DFT results

| Crystal | Symmetry | Case | Functional | Remark | Result |
|---|---|---|---|---|---|
| Al10TiTa | R-3 | ε_biax = -0.5% in the (11-20) plane | MACE-MPA-0 (machine-learned potential) | - | E_strained − E_unstrained 0.566 meV/atom; average in-plane normal stress (+ tensile, − compressive) -1.168 GPa |
| C6HF5O | Cc | -2% [100] uniaxial strain | DFT (LDA) | - | E_strained − E_unstrained 0.278 meV/atom; uniaxial tensile stress (negative in compression) -0.361 GPa |
| FeBaS2O8 | P-3m1 | +1.5% [0001] uniaxial strain | PET-OMat-S (machine-learned potential) | - | E_strained − E_unstrained 0.533 meV/atom; uniaxial tensile stress (negative in compression) 0.784 GPa |
| CdAl2O4 | P21/m | -1% biaxial strain in the (001) plane | DFT-r2SCAN | - | E_strained − E_unstrained 2.788 meV/atom; average in-plane normal stress (+ tensile, − compressive) -4.171 GPa |
| NiY6Ge2 | P-62m | ε_biax = +2% in the (10-10) plane | PET-OMAD-S (machine-learned potential) | - | E_strained − E_unstrained 5.296 meV/atom; average in-plane normal stress (+ tensile, − compressive) 1.704 GPa |
| La4PtSe3 | Cmmm | -0.5% uniaxial strain along [010] | PET-OMAD-S (machine-learned potential) | - | E_strained − E_unstrained 0.190 meV/atom; uniaxial tensile stress (negative in compression) -0.436 GPa |
| L10 FePt | P4/mmm | +1.6% (001) biaxial strain, out-of-plane dimension fixed | PET-OMat-S (machine-learned potential) | not the ground state | E_strained − E_unstrained 7.342 meV/atom; average in-plane normal stress (+ tensile, − compressive) 0.483 GPa |
| Sn4Pd | Ccce | +1% [100] uniaxial strain | DFT-r2SCAN | - | E_strained − E_unstrained 0.740 meV/atom; uniaxial tensile stress (negative in compression) 0.867 GPa |
| MoWO6 | - | ultrathin sheet, biaxial in-plane strain ε = +1% | SevenNet-0 (machine-learned potential) | - | E_strained − E_unstrained 2.335 meV/atom; mean normal membrane stress (tension positive) 2.001 N/m |
| GeSiO4 | C222_1 | +1.5% (010) biaxial strain, out-of-plane dimension fixed | DFT-PBEsol | - | E_strained − E_unstrained 0.384 meV/atom; average in-plane normal stress (+ tensile, − compressive) 0.681 GPa |
| PbGe3O8 | C2/m | +0.8% [010] uniaxial strain | DFT-PBEsol | - | E_strained − E_unstrained 0.631 meV/atom; uniaxial tensile stress (negative in compression) 2.479 GPa |
| WTa2B6 | R-3m | ε = +2% along [11-20], all other strain components zero | PET-OMat-S (machine-learned potential) | - | E_strained − E_unstrained 6.198 meV/atom; uniaxial tensile stress (negative in compression) 10.62 GPa |
| PdPt2Sb2 | R-3m | -1% uniaxial strain along [11-20] | SevenNet-0 (machine-learned potential) | - | E_strained − E_unstrained -0.043 meV/atom; uniaxial tensile stress (negative in compression) 0.051 GPa |
| Mg3Zr2Hf | I4/mmm | ε_biax = -2% in the (110) plane | PET-OMAD-S (machine-learned potential) | - | E_strained − E_unstrained 1.923 meV/atom; average in-plane normal stress (+ tensile, − compressive) -0.618 GPa |
| MgCd5Se4Te2 | P3m1 | +0.8% [11-20] uniaxial strain | PET-OMAD-S (machine-learned potential) | - | E_strained − E_unstrained 0.222 meV/atom; uniaxial tensile stress (negative in compression) 0.302 GPa |
| Ga3Al2As5 | I-4m2 | +3% uniaxial strain along [100], other dimensions held | GFN1-xTB (tight binding) | - | E_strained − E_unstrained 6.129 meV/atom; uniaxial tensile stress (negative in compression) 2.740 GPa |
| AlWO4 | C2/m | ε_biax = +3% in the (100) plane | PET-MAD-S 1.6+D3(BJ) (machine-learned potential) | - | E_strained − E_unstrained 23.02 meV/atom; average in-plane normal stress (+ tensile, − compressive) 12.18 GPa |
| AuFe4Mo | F-43m | ε_biax = -2% in the (001) plane | EAM (force field) | - | E_strained − E_unstrained 9.937 meV/atom; average in-plane normal stress (+ tensile, − compressive) -6.160 GPa |
| PtCu3Ag3 | Cmcm | ε_biax = +0.5% in the (100) plane | EAM (force field) | - | E_strained − E_unstrained 0.230 meV/atom; average in-plane normal stress (+ tensile, − compressive) 0.503 GPa |
| Ga2AlAs3 | Cmc21 | -1% uniaxial strain along [100] | DFT-PBEsol | - | E_strained − E_unstrained 0.814 meV/atom; uniaxial tensile stress (negative in compression) -1.116 GPa |
| Zn5CdSSe5 | P3m1 | ε = -2.4% along [11-20], all other strain components zero | Stillinger-Weber (force field) | - | E_strained − E_unstrained 4.441 meV/atom; uniaxial tensile stress (negative in compression) -2.587 GPa |
| Sn5STe4 | R3m | ε_biax = +2% in the (11-20) plane | DFT-PBEsol | - | E_strained − E_unstrained 4.840 meV/atom; average in-plane normal stress (+ tensile, − compressive) 1.318 GPa |
| SnSi4 | I-4m2 | ε_biax = -2% in the (001) plane | PET-MAD-S 1.6 (machine-learned potential) | - | E_strained − E_unstrained 7.352 meV/atom; average in-plane normal stress (+ tensile, − compressive) -2.624 GPa |
| tetragonal lanthanum vanadate | - | ε = +2% along [100], all other strain components zero | SOGGA | - | E_strained − E_unstrained 3.061 meV/atom; uniaxial tensile stress (negative in compression) 3.521 GPa |